DFT results

According to r2SCAN, an O atom (bonded to 2 In, 1 Ga and 1 Zn; 3.59 Å from the defect) at an O vacancy holding one H (charge -1; as H on metal; the missing O was bonded to 2 In, 1 Ga and 1 Zn; nearest metals In at 1.8 Å, In at 1.9 Å, In at 2.7 Å, In at 3.3 Å and Ga at 3.6 Å) in amorphous In-Ga-Zn oxide (In:Ga:Zn = 5:1:3) (remark: not checked against measurements; a learned potential made the glass; it may ionize in a larger cell; metals trap two of the electrons, and in HSE06 such forms are almost never as stable as charge +1; without the cell's charged background, about 0.2 eV higher per unit of positive charge; with the core hole its sign may differ) has an initial-state ΔBE(O 1s) vs. the O mean in the defect-free film of 0.35 eV and an initial-state O 1s core-level shift (CLS) from the same atom's binding energy in the pristine structure of -0.06 eV.
At the r2SCAN level, an O atom (bonded to 1 In and 2 Ga; 2.68 Å from the defect) at an O vacancy holding two H (charge 0; as two H on metals; the missing O was bonded to 1 In, 2 Ga and 1 Zn; nearest metals Zn at 1.9 Å, Ga at 2.0 Å, In at 2.2 Å, Ga at 3.0 Å and Ga at 3.2 Å) in amorphous 1:2:1 indium-gallium-zinc oxide (remark: not checked against measurements; a learned potential made the glass; includes a lasting rearrangement of the glass; with the core hole its sign may differ) shows an initial-state ΔBE(O 1s) vs. the O mean in the defect-free film of -0.30 eV and an initial-state O 1s core-level shift (CLS) from the same atom's binding energy in the pristine structure of -0.49 eV.
At the r2SCAN level, an O atom (bonded to 1 In, 1 Ga and 1 Zn; 2.82 Å from the defect) at an O vacancy holding one H (charge -1; as H on metal; the missing O was bonded to 2 Ga and 1 Zn; nearest metals Zn at 1.5 Å, Ga at 1.7 Å, Ga at 2.1 Å, In at 3.3 Å and In at 3.8 Å) in low-density non-crystalline InGaZnO4 (mass density 5.24 g/cm³) (remark: not checked against measurements; a learned potential made the glass; metals trap two of the electrons, and in HSE06 such forms are almost never as stable as charge +1; without the cell's charged background, about 0.2 eV higher per unit of positive charge; with the core hole its sign may differ) shows an initial-state ΔBE(O 1s) vs. the O mean in the defect-free film of 0.07 eV and an initial-state O 1s core-level shift (CLS) from the same atom's binding energy in the pristine structure of -0.18 eV.
At the r2SCAN level, an O atom (bonded to 3 Ga; 3.14 Å from the defect) at an O vacancy (charge +2; the missing O was bonded to 1 In and 3 Ga; nearest metals In at 2.0 Å, Ga at 2.2 Å, Ga at 2.4 Å, Ga at 2.8 Å and Ga at 3.3 Å) in amorphous In-Ga-O with In:Ga = 1:5 (remark: not checked against measurements; a learned potential made the glass; includes a lasting rearrangement of the glass; without the cell's charged background, about 0.2 eV higher per unit of positive charge; with the core hole its sign may differ) shows an initial-state ΔBE(O 1s) vs. the O mean in the defect-free film of 0.30 eV and an initial-state O 1s core-level shift (CLS) from the same atom's binding energy in the pristine structure of -0.04 eV.
According to r2SCAN, an O atom (of a hydroxyl; neighbours In at 2.14 Å (which has 6 O), In at 2.17 Å (6 O), In at 2.20 Å (5 O); H at 1.044 Å; 1.04 Å from the defect) at interstitial H (charge +1; as a hydroxyl; nearest metals In at 2.5 Å, In at 2.6 Å, In at 2.7 Å, In at 2.7 Å and In at 2.7 Å) in amorphous In2O3 (remark: not checked against measurements; a learned potential made the glass; without the cell's charged background, about 0.2 eV higher per unit of positive charge; with the core hole its sign may differ) has an initial-state ΔBE(O 1s) vs. the O mean in the defect-free film of 0.42 eV and an initial-state O 1s core-level shift (CLS) from the same atom's binding energy in the pristine structure of 0.39 eV.
At the r2SCAN level, an O atom (bonded to 1 In and 2 Ga; 2.69 Å from the defect) at an O vacancy (charge 0; the missing O was bonded to 2 In and 1 Ga; nearest metals In at 1.7 Å, In at 1.8 Å, Ga at 2.4 Å, In at 3.0 Å and Ga at 3.4 Å) in amorphous In-Ga-Zn oxide (In:Ga:Zn = 3:2:1) (remark: not checked against measurements; a learned potential made the glass; with the core hole its sign may differ) shows an initial-state ΔBE(O 1s) vs. the O mean in the defect-free film of 0.36 eV and an initial-state O 1s core-level shift (CLS) from the same atom's binding energy in the pristine structure of 0.22 eV.
At the r2SCAN level, an O atom (bonded to 2 In and 2 Zn; 2.25 Å from the defect) at an O vacancy holding two H (charge +2; as one H on metal and a hydroxyl; the missing O was bonded to 4 In; nearest metals In at 1.9 Å, In at 2.2 Å, In at 2.3 Å, In at 2.3 Å and Zn at 3.5 Å) in amorphous In-Zn-O with In:Zn = 1:1 (remark: not checked against measurements; a learned potential made the glass; without the cell's charged background, about 0.2 eV higher per unit of positive charge; with the core hole its sign may differ) shows an initial-state ΔBE(O 1s) vs. the O mean in the defect-free film of 0.09 eV and an initial-state O 1s core-level shift (CLS) from the same atom's binding energy in the pristine structure of -0.14 eV.
According to r2SCAN, an O atom (bonded to 2 In, 1 Ga and 1 Zn; 3.16 Å from the defect) at an O vacancy (charge 0; the missing O was bonded to 3 In; nearest metals In at 1.5 Å, In at 2.1 Å, In at 2.5 Å, Zn at 2.8 Å and Zn at 3.3 Å) in amorphous 4:2:3 indium-gallium-zinc oxide (remark: not checked against measurements; a learned potential made the glass; with the core hole its sign may differ) has an initial-state ΔBE(O 1s) vs. the O mean in the defect-free film of 0.36 eV and an initial-state O 1s core-level shift (CLS) from the same atom's binding energy in the pristine structure of 0.07 eV.
At the r2SCAN level, an O atom (bonded to 2 In and 2 Zn; 1.87 Å from the defect) at an O vacancy (charge +2; the missing O was bonded to 1 In and 3 Zn; nearest metals Zn at 2.0 Å, Zn at 2.0 Å, Zn at 2.3 Å, In at 2.7 Å and In at 3.3 Å) in amorphous In-Zn-O with In:Zn = 2:1 (remark: not checked against measurements; a learned potential made the glass; without the cell's charged background, about 0.2 eV higher per unit of positive charge; with the core hole its sign may differ) shows an initial-state ΔBE(O 1s) vs. the O mean in the defect-free film of 0.38 eV and an initial-state O 1s core-level shift (CLS) from the same atom's binding energy in the pristine structure of 0.18 eV.
According to r2SCAN, an O atom (bonded to 1 In and 2 Zn; 3.97 Å from the defect) at interstitial H (charge -1; as H on metal; nearest metals Ga at 1.7 Å, Zn at 2.0 Å, Zn at 2.4 Å, Zn at 2.8 Å and Zn at 3.2 Å) in amorphous 2:1:3 indium-gallium-zinc oxide (remark: not checked against measurements; a learned potential made the glass; usually not the lowest form at this charge; without the cell's charged background, about 0.2 eV higher per unit of positive charge; with the core hole its sign may differ) has an initial-state ΔBE(O 1s) vs. the O mean in the defect-free film of 0.07 eV and an initial-state O 1s core-level shift (CLS) from the same atom's binding energy in the pristine structure of 0.16 eV.
At the r2SCAN level, an O atom (bonded to 1 Ga and 2 Zn; to 1 Ga and 3 Zn without the defect; 3.32 Å from the defect) at an O vacancy (charge +2; the missing O was bonded to 1 In, 2 Ga and 1 Zn; nearest metals Ga at 2.1 Å, Ga at 2.2 Å, In at 2.7 Å, Ga at 3.0 Å and Zn at 3.1 Å) in amorphous 2:1:1 indium-gallium-zinc oxide (remark: not checked against measurements; a learned potential made the glass; includes a lasting rearrangement of the glass; without the cell's charged background, about 0.2 eV higher per unit of positive charge; with the core hole its sign may differ) shows an initial-state ΔBE(O 1s) vs. the O mean in the defect-free film of -0.20 eV and an initial-state O 1s core-level shift (CLS) from the same atom's binding energy in the pristine structure of -0.08 eV.
According to r2SCAN, an O atom (neighbours Zn at 1.88 Å (which has 4 O), Zn at 2.02 Å (5 O), Zn at 2.06 Å (4 O), In at 2.32 Å (4 O); 3.4 Å from the defect) at an O vacancy (charge 0; the missing O was bonded to 1 In and 3 Zn; nearest metals Zn at 1.7 Å, In at 1.9 Å, Zn at 1.9 Å, Zn at 2.2 Å and Zn at 3.0 Å) in amorphous In-Zn-O with In:Zn = 1:3 (remark: not checked against measurements; a learned potential made the glass; it may ionize in a larger cell; with the core hole its sign may differ) has an initial-state ΔBE(O 1s) vs. the O mean in the defect-free film of -0.64 eV and an initial-state O 1s core-level shift (CLS) from the same atom's binding energy in the pristine structure of -0.30 eV.
At the r2SCAN level, an O atom (bonded to 3 Ga; 1.55 Å from the defect) at interstitial H (charge +1; as a hydroxyl; nearest metals In at 2.4 Å, Ga at 2.5 Å, Ga at 2.6 Å, Ga at 2.8 Å and Ga at 3.0 Å) in amorphous 1:4:1 indium-gallium-zinc oxide (remark: not checked against measurements; a learned potential made the glass; without the cell's charged background, about 0.2 eV higher per unit of positive charge; with the core hole its sign may differ) shows an initial-state ΔBE(O 1s) vs. the O mean in the defect-free film of -0.21 eV and an initial-state O 1s core-level shift (CLS) from the same atom's binding energy in the pristine structure of 0.32 eV.
According to r2SCAN, an O atom (bonded to 2 Ga and 1 Zn; 3.82 Å from the defect) (the lower in shift of 2 such) at interstitial H (charge +1; as a hydroxyl; nearest metals Zn at 2.3 Å, Zn at 2.5 Å, Zn at 2.5 Å, In at 2.6 Å and Ga at 2.7 Å) in amorphous 1:1:4 indium-gallium-zinc oxide (remark: not checked against measurements; a learned potential made the glass; without the cell's charged background, about 0.2 eV higher per unit of positive charge; with the core hole its sign may differ) has an initial-state ΔBE(O 1s) vs. the O mean in the defect-free film of -0.23 eV and an initial-state O 1s core-level shift (CLS) from the same atom's binding energy in the pristine structure of -0.33 eV.
At the r2SCAN level, an O atom (bonded to 4 In; 3.55 Å from the defect) at interstitial H (charge +1; as a hydroxyl; nearest metals In at 2.6 Å, In at 2.6 Å, In at 2.8 Å, In at 2.9 Å and In at 3.1 Å) in amorphous 3:1:1 indium-gallium-zinc oxide (remark: not checked against measurements; a learned potential made the glass; without the cell's charged background, about 0.2 eV higher per unit of positive charge; with the core hole its sign may differ) shows an initial-state ΔBE(O 1s) vs. the O mean in the defect-free film of -0.49 eV and an initial-state O 1s core-level shift (CLS) from the same atom's binding energy in the pristine structure of 0.00 eV.
According to r2SCAN, an O atom (bonded to 3 Ga; 3.67 Å from the defect) at an O vacancy holding one H (charge +1; as H on metal; the missing O was bonded to 3 Ga; nearest metals Ga at 2.0 Å, Ga at 2.4 Å, Ga at 2.5 Å, Ga at 3.1 Å and Zn at 3.5 Å) in amorphous Ga-Zn oxide (Ga:Zn = 5:1) (remark: not checked against measurements; a learned potential made the glass; without the cell's charged background, about 0.2 eV higher per unit of positive charge; with the core hole its sign may differ) has an initial-state ΔBE(O 1s) vs. the O mean in the defect-free film of -0.55 eV and an initial-state O 1s core-level shift (CLS) from the same atom's binding energy in the pristine structure of -0.12 eV.
According to r2SCAN, an O atom (bonded to 3 Ga; 3.66 Å from the defect) at interstitial H (charge -1; as H on metal; nearest metals Ga at 1.5 Å, Ga at 2.7 Å, Ga at 2.9 Å, Ga at 3.1 Å and Ga at 3.4 Å) in am-Ga2O3 (remark: not checked against measurements; a learned potential made the glass; usually not the lowest form at this charge; without the cell's charged background, about 0.2 eV higher per unit of positive charge; with the core hole its sign may differ) has an initial-state ΔBE(O 1s) vs. the O mean in the defect-free film of -0.13 eV and an initial-state O 1s core-level shift (CLS) from the same atom's binding energy in the pristine structure of 0.03 eV.
At the r2SCAN level, an O atom (bonded to 3 In and 1 Ga; 2.99 Å from the defect) at an O vacancy (charge 0; the missing O was bonded to 4 In; nearest metals In at 1.9 Å, In at 2.1 Å, In at 2.2 Å, In at 2.6 Å and In at 3.6 Å) in amorphous In-Ga oxide (In:Ga = 2:1) (remark: not checked against measurements; a learned potential made the glass; it may ionize in a larger cell; with the core hole its sign may differ) shows an initial-state ΔBE(O 1s) vs. the O mean in the defect-free film of 0.09 eV and an initial-state O 1s core-level shift (CLS) from the same atom's binding energy in the pristine structure of -0.01 eV.
At the r2SCAN level, an O atom (bonded to 1 Ga and 3 Zn; 3.97 Å from the defect) at an O vacancy holding two H (charge 0; as two H on metals; the missing O was bonded to 2 Ga and 2 Zn; nearest metals Ga at 1.9 Å, Zn at 2.3 Å, Zn at 2.7 Å, Zn at 3.0 Å and Ga at 3.0 Å) in amorphous Ga-Zn-O with Ga:Zn = 1:1 (remark: not checked against measurements; a learned potential made the glass; with the core hole its sign may differ) shows an initial-state ΔBE(O 1s) vs. the O mean in the defect-free film of 0.25 eV and an initial-state O 1s core-level shift (CLS) from the same atom's binding energy in the pristine structure of 0.17 eV.
According to r2SCAN, an O atom (bonded to 1 In and 2 Zn; 3.39 Å from the defect) at an O vacancy (charge +2; the missing O was bonded to 1 In and 2 Zn; nearest metals In at 2.4 Å, Zn at 2.4 Å, Zn at 2.7 Å, In at 3.6 Å and In at 3.7 Å) in amorphous In-Zn-O with In:Zn = 5:1 (remark: not checked against measurements; a learned potential made the glass; without the cell's charged background, about 0.2 eV higher per unit of positive charge; with the core hole its sign may differ) has an initial-state ΔBE(O 1s) vs. the O mean in the defect-free film of -0.10 eV and an initial-state O 1s core-level shift (CLS) from the same atom's binding energy in the pristine structure of 0.34 eV.
At the r2SCAN level, an O atom (bonded to 3 In and 1 Ga; to 2 In and 1 Ga without the defect; 3.31 Å from the defect) at an O vacancy (charge 0; the missing O was bonded to 2 In and 1 Ga; nearest metals Ga at 1.5 Å, In at 1.7 Å, In at 2.7 Å, Ga at 3.1 Å and Ga at 3.2 Å) in amorphous In-Ga-O with In:Ga = 1:1 (remark: not checked against measurements; a learned potential made the glass; with the core hole its sign may differ) shows an initial-state ΔBE(O 1s) vs. the O mean in the defect-free film of 0.27 eV and an initial-state O 1s core-level shift (CLS) from the same atom's binding energy in the pristine structure of 0.26 eV.
According to r2SCAN, an O atom (bonded to 2 In and 2 Ga; to 1 In and 2 Ga without the defect; 2.70 Å from the defect) at an O vacancy holding one H (charge +1; as H on metal; the missing O was bonded to 3 In and 1 Ga; nearest metals Ga at 1.8 Å, In at 2.3 Å, In at 2.4 Å, In at 2.8 Å and In at 3.7 Å) in amorphous In-Ga-O with In:Ga = 3:1 (remark: not checked against measurements; a learned potential made the glass; without the cell's charged background, about 0.2 eV higher per unit of positive charge; with the core hole its sign may differ) has an initial-state ΔBE(O 1s) vs. the O mean in the defect-free film of 0.71 eV and an initial-state O 1s core-level shift (CLS) from the same atom's binding energy in the pristine structure of 0.10 eV.
According to r2SCAN, an O atom (bonded to 2 Ga and 1 Zn; to 1 In and 2 Ga without the defect; 1.82 Å from the defect) at interstitial H (charge +1; as a hydroxyl; nearest metals In at 2.5 Å, Ga at 2.7 Å, In at 2.7 Å, In at 2.9 Å and Ga at 2.9 Å) in amorphous 2:1:2 indium-gallium-zinc oxide (remark: not checked against measurements; a learned potential made the glass; without the cell's charged background, about 0.2 eV higher per unit of positive charge; with the core hole its sign may differ) has an initial-state ΔBE(O 1s) vs. the O mean in the defect-free film of 0.00 eV and an initial-state O 1s core-level shift (CLS) from the same atom's binding energy in the pristine structure of -0.02 eV.
According to r2SCAN, an O atom (bonded to 2 In and 2 Ga; 2.97 Å from the defect) at an O vacancy holding one H (charge +1; as H on metal; the missing O was bonded to 1 In and 3 Ga; nearest metals Ga at 2.1 Å, Ga at 2.1 Å, In at 2.2 Å, Ga at 2.4 Å and Ga at 3.2 Å) in amorphous In-Ga-O with In:Ga = 1:2 (remark: not checked against measurements; a learned potential made the glass; without the cell's charged background, about 0.2 eV higher per unit of positive charge; with the core hole its sign may differ) has an initial-state ΔBE(O 1s) vs. the O mean in the defect-free film of 0.43 eV and an initial-state O 1s core-level shift (CLS) from the same atom's binding energy in the pristine structure of 0.21 eV.